Compound & Space group & Theory & Remark & Formation energy from the elements [eV per atom] \\
\hline
TlKCs$_2$F$_4$ & Cm & rev-vdW-DF2 & doubtful: it includes the strain energy of another functional's geometry & -2.5 \\
Hg$_2$CuBS$_4$ & I$\bar{4}$ & SevenNet-l3i5 (machine-learned potential) & - & -0.2 \\
LiNaAl2S4 & I-4 & revTPSS & - & -1.3 \\
TiZr$_2$HfN$_4$ & P$\bar{6}$m2 & HSE06 & - & -1.7 \\
NbMo & Pm-3m & AM05 & - & -0.1 \\
Al7P5As2 & R3m & LDA & doubtful: it includes the strain energy of another functional's geometry & -0.6 \\
Sc$_5$Y$_3$O$_4$ & C2 & MACE-MPA-0 (machine-learned potential) & - & -2.0 \\
In$_2$CoY & Cmcm & PBEsol & - & -0.4 \\
Al$_3$InP$_4$ & Cm & PET-OMAD-S (machine-learned potential) & - & -0.5 \\
Pt6InGe & P4/mmm & r2SCAN & - & -0.3 \\
VP$_4$ & C2/m & LDA & - & -0.4 \\
Zn$_3$CaTe$_4$ & P$\bar{4}$m2 & r2SCAN & - & -0.8 \\
Cu$_2$Rh & P$\bar{6}$2m & LDA & doubtful: it includes the strain energy of another functional's geometry & 0.2 \\
MgGa2TeSe3 & P1 & r2SCAN & - & -0.8 \\
InGa3NSb3 & P3m1 & PBEsol & - & 0.2 \\
GaAgZnSe$_2$S & P1 & PBEsol & - & -0.5 \\
ZrAgScS$_4$ & Imma & PBEsol & - & -1.4 \\
Mo$_7$Ti & Im$\bar{3}$m & MACE-MPA-0 (machine-learned potential) & - & -0.1 \\
Tl5P3S3 & Pmm2 & r2SCAN & - & 0.0 \\
Bi$_8$Te$_3$S$_9$ & Pm & r2SCAN+D3(BJ) & - & -0.4 \\
PdZr$_2$Hf & P4/mmm & BEEF-vdW & - & -0.3 \\
AlGa4N5 & I4/m & rev-vdW-DF2 & doubtful: it includes the strain energy of another functional's geometry & -0.4 \\
SrN & C2/m & PET-OMAD-S (machine-learned potential) & - & -0.6 \\
LaTeSe2O & P4/nmm & N12 & - & -1.6 \\